crystal; symmetry; functional; magnetic moment per atom [Bohr magnetons per atom]
CsPu(PO4)2; P-3, No. 147; r²SCAN; 0.2
YSc3Fe8; R3m, No. 160; r²SCAN; 1.2
CeIBrF; R3m, No. 160; r2SCAN+rVV10; 0.0
Rb3U2PuO9; P-3m1; r²SCAN; 0.0